Calculated properties

| Formula | Symmetry | Case | Functional | Remark | Result |
|---|---|---|---|---|---|
| BaFe2C2 (barium iron carbide) | I4/mmm | - | HSE | - | volume 13.6 Å³/atom |
| intermetallic TiPd7 | Fm-3m | +1.5% (001) biaxial strain | GFN1-xTB (tight binding) | - | energy relative to the unstrained cell 2.407 meV/atom; mean in-plane stress, positive in tension 1.657 GPa |
| Na2LaScSeS3 | Pm | +1% (010) biaxial strain | r²SCAN | - | volume 24.0 Å³/atom |
| Fr2HfF6 (francium hafnium fluoride) | P-3m1 | - | r²SCAN | - | static dielectric constant 7.6 |
| ScNbO4 | Cmc21 | - | AM05 | - | volume 12.7 Å³/atom |
| MgY3O | Pm-3m | - | N12 | - | density of states within about 0.2 eV of the Fermi level 0.652 states/eV per atom; shear modulus (Hill average) 58.75 GPa; Young's modulus (Hill average) 139.8 GPa; elastic constant C11 131.4 GPa; elastic constant C12 46.87 GPa; elastic constant C44 73.24 GPa |
| ordered Mo0.5W0.5Se1.75S0.25 | Cm | - | optB88-vdW | doubtful: it includes the strain energy of another functional's geometry | energy of mixing from MoWSe4 and MoWS4 in the P-6m2 structure 5.601 meV/atom |
| ordered Mg0.25Cd0.75S0.75Se0.25 | P3m1 | +2.4% biaxial (0001) strain at constant perpendicular cell length | WC | - | theoretical smallest direct gap 1.063 eV |
| intermetallic Pt3Au2Cu | P-3m1 | - | HSE | - | density of states within about 0.2 eV of the Fermi level 0.348 states/eV per atom |
| intermetallic Ir2CuNi | I-4m2 | - | HSE | - | density of states within about 0.2 eV of the Fermi level 0.644 states/eV per atom; mean Fermi velocity 4.217 10⁵ m/s |
| Ag2GaBSe2S2 | C2 | - | r2SCAN+D3(BJ) | - | hole mass (harmonic mean over directions) 0.749 m_e; energy of mixing from Ag2GaBS4 and Ag2GaBSe4 in the I-4 structure 1.190 meV/atom |
| RbAg3Te2 (rubidium silver telluride) | P-3m1 | +1.6% biaxial (0001) strain at constant perpendicular cell length | GGA-PBEsol | - | static dielectric constant 8.1 |
| Sc5InAlN7 (scandium indium aluminum nitride) | R3m | - | PET-OMat-S+D3(BJ) (machine-learned potential) | - | lowest optical phonon at the zone centre (negative if imaginary) 81.27 cm⁻¹; mean lattice thermal conductivity at 300 K 10.86 W/(m K); lattice thermal conductivity across the c axis at 300 K 13.16 W/(m K); lattice thermal conductivity along the c axis at 300 K 6.269 W/(m K); mean lattice thermal conductivity at 300 K with a single isotope of each element 10.87 W/(m K) |
| K2TeBr4I2 | I4/m | +3% biaxial strain in the (001) plane | mTASK | - | theoretical band gap 2.58 eV |
| ordered Sn0.25Ge0.75S0.5Se0.5 | R3m | -0.5% (0001) biaxial strain | GGA-PBEsol | - | lattice constant a 3.884 Å; lattice constant c 39.66 Å; density 5.370 g/cm³; mean distance to the nearest neighbour 2.656 Å; shortest distance from Se to its first shell of neighbours 2.661 Å; longest distance from Se to its first shell of neighbours 2.922 Å |
| Mg5CdSe6 | Cm | - | r²SCAN | - | highest zone-centre vibration of the computed cell 303.1 cm⁻¹; energy of mixing from CdSe and MgSe in the F-43m structure 0.508 meV/atom |